Calculated properties

Crystal; Case; Functional; Remark; Result
bare (10-10)-oriented β-Si3N4 surface; "Ga atom (in CH3Ga; bonded to C, and to 2 N of the surface) of reacted GaMe3 (split into CH3Ga (on N) and 2 × CH3 (on Si)), adsorbed at an areal density of 0.76/nm²"; HSE06 ΔSCF on r²SCAN+rVV10 geometries; "its lab check passed, but had no case like this; its calibration, in a metal, may not carry over; other products may be lower"; core-level Ga 2p3/2 binding energy (from the vacuum level of the adsorbate-free surface, calibrated to one measured line) 1123.91 eV
SiO2 on Si(001); "Si atom (bonded to 3 Si at 2.34 to 2.40 Å and 1 As at 2.39 Å; bonded to the added As; 1.9 Å into the Si from the interface) at a Si dangling bond (backed by three Si, a model of the Pb1 centre) with As in place of the Si (charge 0; 0.5 Å into the Si from the interface) in a stack"; PBEsol ΔSCF on HSE06 geometries; "atoms' shifts narrowly missed their lab check; one small model of the interface; the frozen core made Si's shifts 12% too large in test molecules"; "core-level Si 2p binding-energy shift (relative to the same atom without the defect) 0.24 eV; initial-state part of the Si 2p shift (relative to the same atom without the defect) 0.28 eV; final-state (screening) part of the Si 2p shift (relative to the same atom without the defect) -0.04 eV"
bare Rh(111); ordered monolayer of the carboxylic acid C13H10O2 (R-COOH → RCOO* + ½ H2, R = biphenyl-4-yl), 4.02 molecules per nm², 2 per cell; BEEF-vdW on rev-vdW-DF2 geometries; not checked against measurements; "reaction energy per molecule (from the uncoated surface and the gas, negative if favourable) -1.10 eV; work function of the uncoated surface 5.36 eV"
initially bare m-ZrO2(-111) after adsorption of 3.0 HCl/nm²; 1.33 nm² supercell; r²SCAN+rVV10; a rebuilt layer, which a real surface needn't reach; shift of the vacuum level from the unmodified surface (against the potential deep in the slab) 0.36 eV
amorphous GeSe2; reaction Ge-Se + HF → Ge-F + H-Se of one molecule with one Ge-Se bond, at one 2.38 Å bond picked as typical, with the attacked Ge bonded to 4 Se, and the leaving Se to 2 Ge at an angle of 80° to the bond, at the transition state; r²SCAN+rVV10; a learned potential made the glass; "Bader charge of the attacked Ge 1.21 e; Bader charge of the leaving Se -0.54 e; Bader charge of the molecule's F -0.72 e; Bader charge of the transferred H 0.47 e"
La2Si2O7 in the amorphous state; reaction Si-O + NH3 → Si-NH2 + H-O of one molecule with one Si-O bond, one scissile bond (1.63 Å, chosen for a low TS), attacked Si center bound to 4 O, leaving-group O to 1 Si and 2 La at 100° and 130° to the scissile bond; r²SCAN+rVV10; "not checked against measurements; a learned potential made the glass; other bonds change too; the search is unsure in glasses with a metal; includes a lasting rearrangement of the glass"; energy of the molecule beside the bond before it reacts (relative to the free gas and the empty glass) -0.53 eV
non-crystalline In-Zn oxide of metal composition In:Zn = 1:2; O atom (bonded to 2 In and 2 Zn at 2.03 to 2.19 Å), undefected host, quenched structure no. 4; r²SCAN with semicore states; "such values missed their lab check; a learned potential made the glass"; quadrupole coupling C_Q of ¹⁷O -2.49 MHz
SiO2(101) (α-cristobalite, 4.9 single silanols/nm²); "reaction Al-O-H* + TiCl4 → Al-O-TiCl3* + HCl (next cycle's ligand exchange; following O-H* + AlMe3 → O-AlMe2* + CH4 and then O-AlMe2* + H2O → O-AlMe(OH)* + CH4 and then O-AlMe(OH)* + H2O → O-Al(OH)2* + CH4; the grafted Al is bonded to one O and one OH of the surface), cell area 1.63 nm²"; HSE06-D3(BJ)//r²SCAN+rVV10; the starting surface has a lower form; lowest unoccupied level of the slab (after the step, with any gaseous product gone, relative to vacuum) -3.78 eV
CH2CCHCCH* on Al-terminated NiAl(100); -; detailed balance with unit sticking on RPBE//rev-vdW-DF2; the same calculation in rev-vdW-DF2 missed its lab check on binding energies; "log10 of the desorption rate constant in s⁻¹ (200 °C) -15.4; log10 of the desorption rate constant in s⁻¹ (300 °C) -9.2; log10 of the desorption rate constant in s⁻¹ (400 °C) -4.9"
amorphous Ga-Zn oxide (Ga:Zn = 1:5); "Ga atom (neighbours O at 1.82, 1.84, 1.87 and 1.90 Å; nearest metal Zn at 2.77 Å; 4.67 Å from the defect) at an O vacancy holding one H (charge 0; as H on metal; the missing O was bonded to 1 Ga and 2 Zn; nearest metals Zn at 1.6 Å, Ga at 1.9 Å, Zn at 1.9 Å, Zn at 3.1 Å and Zn at 3.5 Å)"; LAK on r²SCAN geometries; "a learned potential made the glass; it may ionize in a larger cell; this form is never the stable one in HSE06"; "net s spin on the atom (in its PAW sphere) 0.004 electrons; net p spin on the atom (in its PAW sphere) 0.004 electrons; net d spin on the atom (in its PAW sphere) 0.001 electrons"
non-crystalline In-Ga oxide of metal composition In:Ga = 1:1; "O atom (bonded to 3 Ga; 3.86 Å from the defect) at an O vacancy (charge 0; the missing O was bonded to 2 In and 2 Ga; nearest metals In at 2.0 Å, Ga at 2.0 Å, Ga at 2.4 Å, In at 2.9 Å and In at 3.4 Å)"; r2SCAN; "not checked against measurements; a learned potential made the glass; with the core hole its sign may differ"; "initial-state O 1s binding-energy shift (relative to its element's mean in the defect-free film) 0.23 eV; initial-state O 1s binding-energy shift (relative to the same atom without the defect) 0.19 eV"
tellurobismuthite (bismuth(III) telluride); substitutional Zr impurity at the Bi site (Zr_Bi), dopant-favourable growth limit, (Δμ_Zr, Δμ_Bi) = (-2.29, 0) eV with respect to the elements; r²SCAN+rVV10 with HSE06 band edges; not checked against measurements; "formation energy with Fermi level at valence band top (charge +1) -0.10 eV; formation energy with Fermi level in mid gap 0.32 eV"